Computed values

Compound & Space group & System & Theory & Remark & Result \\
\hline
Na2Au3Zn & R-3m & - & r2SCAN+rVV10 & - & atomic volume 18.9 A^3/atom \\
Mn2CoSn & Imm2 & (100) surface & DFT-r2SCAN & - & vacuum work function 3.90 eV \\
Sn3Ca7O2 & Cmmm & (010) surface plane & RPBE & on (010), next to Ca and Sn & RPBE energy barrier for dissociative chemisorption of N2(g) 1.50 eV; DFT-RPBE N2 dissociation barrier relative to the adsorbed molecule 1.62 eV; DFT-RPBE transition state energy for dissociative chemisorption of N2 1.473 eV; DFT-RPBE energy of side-by-side N2 dissociation products 0.23 eV \\
W6Mo & R-3 & (11-20) surface & DFT-r2SCAN & - & surface energy γ 3.64 J m-2 \\
V-phase Ni4Nb4Si7 & - & - & DFT-r2SCAN & - & magnetic moment 0.00 μB per atom \\
SnLa2Te & R-3m & - & r2SCAN+rVV10 & - & compression modulus 51 GPa \\
Ca8Nb7O32P & P1 & - & G0W0 with spin-orbit coupling & - & theoretical band gap 5.31 eV \\
luzonite-type Ga3InP4 & - & - & r2SCAN+rVV10 & - & compression modulus 84 GPa \\
C4N6 & Cmce & - & DFT-r2SCAN & - & magnetic moment 0.00 μB per atom \\
Rh8Ag7LiS16 & Cm & - & r2SCANh & - & magnetic moment 0.00 μB per atom \\
ReNb & Cmmm & (010) surface plane & DFT-r2SCAN & - & vacuum work function 4.63 eV \\
B20 AlPt & - & (110) surface plane & DFT (LDA) & - & surface energy γ 2.06 J m-2 \\
PtCa3As2 & Pnma & - & DFT-HSE06 & - & theoretical direct gap E_g^dir 0.43 eV; theoretical band gap with SOC 0.42 eV \\
TlNa & P63/mmc & (0001) surface plane, slab: large & RPBE & relaxed again to a volume 13% larger than its try's & N adsorption energy (RPBE) 2.14 eV \\
Al2Sr3N4 & Pnna & - & DFT-HSE06 & - & theoretical direct gap E_g^dir 3.08 eV; theoretical band gap with SOC 3.01 eV \\
Nb15CdB16 & Cmm2 & - & DFT-r2SCAN & - & theoretical band gap 0.00 eV \\